Relaxed structures from a DFT study of Ca on Y's site next to Hf on Y's site in Y2O3 (Ia-3)

They can include metastable forms and reference structures, such as a clean host or a free molecule. Learned potentials proposed many of the starting structures, and made any amorphous part.

A periodic cell (CaHfO96Y62, charge -1, net moment 1 μB), relaxed in HSEsol:
160
Lattice="0 -10.511 -10.511 10.511 0 10.511 -10.511 -10.511 0" pbc="T T T"
O -1.587 -11.766 -9.375
O -4.1 -14.183 -9.253
O -6.474 -17.034 -8.975
Y -7.973 -18.497 -7.969
Y -0.293 -10.452 -7.959
Y -4.922 -15.793 -7.89
Y -2.611 -13.131 -7.882
O -6.52 -14.636 -6.874
O -3.992 -11.658 -6.849
O 1.245 -9.385 -6.758
O -6.428 -19.453 -6.552
O -4.15 -17.3 -6.5
O -1.141 -12.099 -6.523
O -8.924 -17.051 -6.432
O -3.662 -14.494 -6.417
O -1.597 -9.238 -6.412
Y -5.249 -13.144 -5.604
Y -0.001 -7.888 -5.585
Y -2.631 -16.115 -5.265
Y -7.882 -15.444 -5.269
Y -2.613 -10.85 -5.268
Y 2.634 -10.179 -5.246
Y -5.256 -18.388 -4.939
Y -0.005 -13.144 -4.918
O -3.666 -19.758 -4.106
O -6.852 -17.034 -4.103
O -1.592 -14.506 -4.089
O 1.592 -11.783 -4.091
O -3.656 -9.244 -4.075
O -1.146 -17.366 -3.973
O -6.408 -14.181 -4.004
O -4.114 -12.093 -3.992
O 1.145 -8.917 -3.967
O -1.161 -6.846 -3.979
O -9.245 -14.624 -3.668
O 1.267 -14.626 -3.653
O -1.262 -11.663 -3.667
O 3.995 -9.36 -3.663
O -3.997 -16.928 -3.646
Y -2.614 -18.392 -2.615
Y -5.598 -15.768 -2.629
Y -0.337 -15.787 -2.608
Y -7.88 -13.128 -2.621
Y -2.629 -13.133 -2.625
Y 2.625 -13.149 -2.623
Y -4.926 -10.506 -2.612
Y 0.336 -10.514 -2.625
Y 5.602 -10.506 -2.635
Y -2.634 -7.862 -2.614
Y 2.63 -7.888 -2.625
Y -0.338 -5.256 -2.623
O -1.25 -19.888 -1.586
O 1.31 -16.929 -1.585
O -3.999 -14.6 -1.589
O -6.53 -11.651 -1.595
O 3.992 -11.669 -1.593
O -1.294 -9.36 -1.606
O 1.265 -6.409 -1.593
O -1.153 -14.173 -1.257
O -9.37 -12.1 -1.253
O 1.148 -12.11 -1.259
O 6.403 -8.921 -1.26
O 4.106 -6.848 -1.262
O -1.16 -3.674 -1.264
O -6.849 -14.501 -1.15
O 6.841 -11.774 -1.156
O -3.672 -11.739 -1.15
O -4.187 -8.823 -1.196
O -1.573 -17.037 -1.13
O 3.678 -14.529 -1.147
O 1.586 -9.258 -1.148
O -1.586 -6.518 -1.139
Y 0.065 -18.474 -0.292
Y -5.273 -13.114 -0.342
Y 5.262 -13.138 -0.344
Y -0.003 -7.897 -0.331
Y 2.639 -16.122 0.013
Y -2.626 -15.429 -0.004
Y 2.623 -10.86 0.002
Y 7.874 -10.16 0.002
Y -2.628 -10.139 0.027
Y 2.626 -5.605 0
Y -2.64 -4.918 -0.009
Y -7.966 -10.805 0.055
Y -0.005 -13.136 0.35
Y 5.253 -7.882 0.345
Hf -5.236 -7.885 0.363
Y 0.002 -2.646 0.352
O -6.693 -9.19 1.027
O -3.82 -6.55 0.998
O 1.608 -14.496 1.144
O -1.611 -11.774 1.146
O 3.659 -9.253 1.145
O -1.115 -8.971 1.228
O 6.833 -6.508 1.153
O 1.599 -4.02 1.152
O 1.147 -17.28 1.252
O -4.117 -14.164 1.261
O -6.423 -12.072 1.266
O 4.106 -12.107 1.258
O 9.259 -8.874 1.254
O 1.154 -6.858 1.263
O -4.073 -9.288 1.494
O -1.265 -14.613 1.59
O 1.26 -11.667 1.593
O 6.491 -9.357 1.596
O 3.995 -6.404 1.591
O -1.27 -4.122 1.585
O 1.251 -1.259 1.633
Y 0.34 -15.763 2.632
Y -2.627 -13.138 2.624
Y 2.625 -13.138 2.626
Y -5.577 -10.5 2.614
Y -0.35 -10.493 2.633
Y 4.909 -10.514 2.625
Ca -2.616 -7.871 2.633
Y 2.63 -7.884 2.627
Y 7.863 -7.879 2.636
Y 0.344 -5.267 2.643
Y 5.597 -5.249 2.626
Y 2.636 -2.648 2.632
O -3.986 -11.639 3.643
O 1.282 -9.363 3.65
O -1.227 -6.354 3.72
O 9.242 -6.399 3.675
O 4.006 -4.117 3.684
O 1.16 -14.178 3.995
O -1.151 -12.127 3.989
O 4.119 -8.92 3.992
O 6.393 -6.83 4.006
O 1.164 -3.678 4.008
O 3.667 -11.781 4.102
O -1.537 -9.281 4.144
O 1.624 -6.522 4.105
O 6.851 -3.985 4.106
O 3.677 -1.27 4.107
Y -0.012 -7.877 4.902
Y 5.26 -2.623 4.916
Y -2.611 -10.841 5.248
Y 2.631 -10.166 5.245
Y 7.884 -5.592 5.257
Y 2.634 -4.919 5.266
Y 0.003 -13.144 5.596
Y 5.264 -7.884 5.603
O 1.596 -11.776 6.398
O 3.688 -6.513 6.432
O 8.923 -3.995 6.409
O 1.173 -8.911 6.495
O 4.12 -3.668 6.531
O 6.409 -1.59 6.514
O -1.258 -11.669 6.839
O 4.008 -9.362 6.829
O 6.521 -6.398 6.852
Y 0.352 -10.509 7.864
Y 2.642 -7.902 7.873
Y 4.927 -5.263 7.899
Y 7.89 -2.619 7.881
O 6.522 -4.098 8.91
O 1.629 -9.267 9.256
O 4.199 -6.927 9.325
